* COTe [R3m], at p = 1 GPa: HLE17 calculated minimum direct band gap 3.142 eV
* Li$_2$BaPH [Cmcm]: HSE06 calculated minimum direct band gap 1.909 eV
* AgAlSe$_2$O$_8$ [C2/m], at p = 6 GPa: sX-LDA calculated minimum direct band gap 4.503 eV
* PbGe$_4$S$_2$Te$_3$ [Cm]: HSE06 (remark: doubtful) calculated minimum direct band gap 0.595 eV
* Ca$_2$NbN$_3$ [C2/c]: optB86b-vdW calculated minimum direct band gap 2.456 eV
* LaRbS2 [P63/mmc, No. 194]: PBEsol+SOC calculated minimum direct band gap 2.675 eV
* Al$_7$Sb$_5$As$_2$ [R3m]: HSE06 calculated minimum direct band gap 1.147 eV
* BaTa$_2$S$_6$ [C2/m], +1% biaxial strain parallel to (100): r2SCANh calculated minimum direct band gap 2.182 eV
* In$_3$GaP$_3$Sb [Cm]: HSE06 calculated minimum direct band gap 0.273 eV
* KTlAu$_2$I$_4$ [I222]: HSE06 calculated minimum direct band gap 3.546 eV
* Sc$_3$InO$_6$ [R3], with the lattice vectors of Sc$_3$VO$_6$: AM05 calculated minimum direct band gap 4.314 eV
* Sn4Ge4SeSTe6 [P-1]: HSE06 calculated minimum direct band gap 0.434 eV
* Ca$_2$Cu$_2$ZnO$_2$S$_2$ [I4/mmm], +3% biaxial strain parallel to (100): HSE06 calculated minimum direct band gap 2.147 eV
* RbSrRhF$_6$ [F$\bar{4}$3m]: GW (G0W0@r2SCAN) calculated minimum direct band gap 6.207 eV
* CSe2 [P42/mnm]: HSE06+D3 calculated minimum direct band gap 3.254 eV, elastic tensor component C$_{11}$ 2.78 GPa, elastic tensor component C$_{12}$ 2.79 GPa, elastic tensor component C$_{13}$ 2.48 GPa, elastic tensor component C$_{33}$ 3.89 GPa, elastic tensor component C$_{44}$ 0.91 GPa
* Hf$_2$SnS$_4$Se$_2$ [P3m1], at p = 1 GPa: HSE12s calculated minimum direct band gap 2.077 eV
* CsRbK$_2$Sr$_4$Bi$_4$ [I4mm], +1.6% biaxial strain parallel to (001): MN15-L calculated minimum direct band gap 0.808 eV
* MgC$_4$O$_4$ [I4$_1$/amd]: MS0 calculated minimum direct band gap 4.365 eV
* SbN$_9$ [R$\bar{3}$], at p = 2 GPa: HSE12s calculated minimum direct band gap 3.569 eV, median optical transition energy 6.660 eV
* HgI [I4/mmm], at 0.5 GPa: BEEF-vdW calculated minimum direct band gap 1.689 eV
* MgLaLuO$_4$ [Aem2]: WC calculated minimum direct band gap 3.955 eV
* Ga$_6$PAs$_5$ [C2]: GW (G0W0@PBEsol) calculated minimum direct band gap 1.421 eV
* HfSe$_3$ [Cmcm]: HSE06+D3 calculated minimum direct band gap 1.232 eV
* α-cristobalite GeO$_2$ [P4$_1$2$_1$2]: GW (G0W0@r2SCAN) calculated minimum direct band gap 6.697 eV [experiment: GeO2 (rutile, P42/mnm): band gap = 4.68 eV]